Task: estimate the rVV10 result for Nb3Te2 [I4/mmm].
Answer: volume 23.4 Å³/atom

Task: estimate the DFT (PBEsol) result for BrClH2Li4O2 [Pm].
Answer: elastic Debye temperature 355.3 K

Q: What does hybrid DFT (HSE06) give for Ba2CaNbO6 [C2/m] (uniaxial strain ε = -4.5% along [100])?
A: The volume is 15.0 Å³/atom.

Q: What does HSEsol give for AlNb4 [C2/m]?
A: The lowest optical phonon at the zone centre (negative if imaginary) is 102.3 cm⁻¹.

Q: What does hybrid DFT (HSE06) give for ordered Mg0.75Zn0.25Se [R-3m] (7.5 GPa)?
A: The computed band gap is 1.85 eV.

Q: What does DFT (PBEsol) give for MgZn3TeSe3 [Pm] (on the lattice of CdZn3TeSe3)?
A: The computed band gap is 1.06 eV.

Task: estimate the DFT (PBEsol) result for AgInSSe [R-3m].
Answer: bulk modulus 32 GPa

Q: What does DFT-LDA give for AlInN5Sc2Y [Cm] (remark: doubtful: it includes the strain energy of another functional's geometry)?
A: The energy of mixing from YSc2In2N5 and YSc2Al2N5 in the Cm structure is 16.86 meV/atom.

Q: What does mBEEF give for BiNb5 [Cmmm]?
A: The computed band gap is 0.00 eV.

Q: What does PET-OMAD-S (machine-learned potential) give for MoNb2Ru [P4/mmm]?
A: The shear modulus (Hill average) is 87.80 GPa, the Young's modulus (Hill average) is 232.8 GPa, the elastic constant C11 is 333.1 GPa, the elastic constant C12 is 183.1 GPa, the elastic constant C13 is 150.6 GPa and the elastic constant C33 is 367.5 GPa.

Q: What does r²SCAN+SOC give for AgGa2Ti2Zn [P-6m2] (12 GPa)?
A: The density of states within about 0.2 eV of the Fermi level is 0.557 states/eV per atom.

Task: estimate the hybrid DFT (HSE06) result for AlNaSe2 [C2/c] (biaxial ε∥ = -0.8%, (001) plane).
Answer: computed band gap 3.58 eV

Q: What does GFN1-xTB (tight binding) give for Co3NiSi8 [Pm-3m] (under biaxial strain of +4.5% in the (110) plane, other dimensions fixed)?
A: The energy relative to the unstrained cell is 46.83 meV/atom and the mean in-plane stress, positive in tension is 10.37 GPa.

Task: estimate the MACE-MPA-0 (machine-learned potential) result for CdCo2P2 [I4/mmm] (biaxial ε∥ = -0.75%, (100) plane) (remark: without LO-TO splitting).
Answer: highest zone-center phonon frequency 410 cm-1

Q: What does DFT (PBEsol) give for GaLaSi [Pmmm]?
A: The formation energy is -0.76 eV/atom.

Task: estimate the DFT (PBEsol) result for HfWN [P31m].
Answer: bulk modulus 278 GPa

Q: What does DFT (PBEsol) give for Ba2MgP2 [Cmc21]?
A: The bulk modulus is 41 GPa.

Q: What does vdW-DF2 give for Ag5O3Zr [P31m]?
A: The volume is 17.6 Å³/atom.

Task: estimate the DFT (r2SCAN) result for Ba2AlIn3Se4Te4 [Pm].
Answer: density 4.965 g/cm³, mean distance to the nearest neighbour 2.728 Å, lattice constant a 6.846 Å, lattice constant b 12.01 Å, lattice constant c 6.880 Å and β of the conventional cell 119.5 °

Task: estimate the hybrid DFT (HSE06) result for Ru4Ti [I4/m] (remark: doubtful: it includes the strain energy of another functional's geometry).
Answer: formation energy -0.14 eV/atom

Q: What does hybrid DFT (HSE06) give for TiTaNbC3 [P4mm] (on the lattice of VTaNbC3)?
A: The computed band gap is 0.00 eV.

Q: What does DFT (PBEsol) give for ordered W0.5Mo0.5Ru [Pmmm]?
A: The bulk modulus is 316 GPa.

Task: estimate the DFT (PBEsol) result for Al4NbTi [Amm2].
Answer: phonon-limited resistivity at 300 K 16.7 μΩ cm

Q: What does DFT (r2SCAN) give for Al2Ga2SbAs3 [Pmm2]?
A: The computed band gap is 0.84 eV.

Task: estimate the DFT (r2SCAN) result for CoV5 [Cmmm] (remark: without LO-TO splitting).
Answer: highest zone-center phonon frequency 317 cm-1

Q: What does DFT (PBEsol) give for CsRb2MgCl5 [Immm]?
A: The shear modulus (Hill average) is 9.57 GPa, the Young's modulus (Hill average) is 24.74 GPa, the Poisson's ratio (Hill average) is 0.293, the longitudinal speed of sound in a polycrystal is 3.288 km/s and the transverse speed of sound in a polycrystal is 1.780 km/s.

Task: estimate the DFT (r2SCAN) result for InAl3P2Sb2 [Cm] (remark: without LO-TO splitting).
Answer: highest zone-center phonon frequency 425 cm-1

Task: estimate the DFT-LDA result for TiMoSSe3 [P3m1] (+0.8% biaxial strain in the (0001) plane).
Answer: density of states within about 0.2 eV of the Fermi level 0.341 states/eV per atom, energy relative to the unstrained cell 1.685 meV/atom and mean in-plane stress, positive in tension 1.633 GPa

Q: What does HSEsol give for TmZn2 [Imma]?
A: The net magnetic moment is 0.69 μB/atom.

Q: What does PET-MAD-S 1.6 (machine-learned potential) give for AsAuMg [P63mc]?
A: The formation energy is -0.39 eV/atom.

Q: What does GW (G0W0 from HSE06) give for GaLiSSe [I212121] (under biaxial strain of +1.5% in the (001) plane, other dimensions fixed)?
A: The computed band gap is 4.37 eV.

Task: estimate the DFT (PBEsol) result for SrRh3Sn2 [P6mm].
Answer: formation energy -0.56 eV/atom